First-principles data

crystal	space group	functional	volume [Å³/atom]
trigonal GeSSe5Sn2	P3m1	LDA	23
NdNi4Cu	Cmmm	PET-OMat-S (machine-learned potential)	14